First-principles data

We ran WC on the wurtzite ZnTe (11-20) surface (8.7-Å-thick slab) and found that its electron affinity is 3.48 eV. Experiment gives ZnTe (F-43m) an electron affinity of 3.5 eV (approximate value). We ran RPBE on the hexagonal CsCdBr3 (10-10) surface (19.8-Å-thick slab) and found that its electron affinity is 2.53 eV. When a sheet of MoWTe4 (C2/m) (2 layers thick) is calculated with LDA, the electron affinity is 4.11 eV. We ran PBE on the HgSiN2 (11-20) surface (P3m1) (6.3-Å-thick slab) (remark: doubtful: the cells may differ in a second way, such as a distortion that only some of them made, so their differences needn't come from the stated change) and found that its electron affinity is 3.77 eV. We ran HSEsol on a sheet of PbS and found that its electron affinity is 2.58 eV. When the CaHfO2F2 (11-20) surface (R3m) (7.4-Å-thick slab) is calculated with PBE, the electron affinity is 1.63 eV. When the rhombohedral perovskite LaGaO3 (11-20) surface (5.5-Å-thick slab) is calculated with PBEsol, the electron affinity is 3.02 eV. When the Ta2O5 (010) surface (Pmmn) (6.6-Å-thick slab) is calculated with PBE, the electron affinity is 3.69 eV. In experiments on Ta2O5 (phase not stated), the electron affinity is 3.3 eV. We ran PBE+D3(BJ) on a sheet of Sn3SeS5 (R3) (1 layer) (remark: doubtful) and found that its electron affinity is 5.23 eV. When a sheet of PbSnO2 (P4/nmm) (3 layers thick) is calculated with PBE+D3(BJ) (remark: doubtful), the electron affinity is 2.49 eV. We ran r2SCAN+D3(BJ)-ATM on the NbVO5 (010) surface (Cm) (9.2-Å-thick slab) and found that its electron affinity is 4.93 eV. When the rock-salt PbSe (001) surface (Fm-3m) (12.4-Å-thick slab) is calculated with r2SCAN, the electron affinity is 3.26 eV. When PbSe (Fm-3m) is measured, the electron affinity is 4.2 eV. When the Li2Sr2CTe (100) surface (Pmn2_1) (8.2-Å-thick slab) is calculated with PBEsol, the electron affinity is 2.24 eV. We ran PBEsol on the AlBAs2 (11-20) surface (R3m) (7.4-Å-thick slab) and found that its electron affinity is 4.49 eV. We ran PBEsol on the (010) surface of HfTiO4 (P21212) (7.6 Å film) and found that its electron affinity is 3.85 eV. When the Al3PAs2 (11-20) surface (P3m1) (4.0-Å-thick slab) is calculated with PBE0@PBE, the electron affinity is 3.10 eV.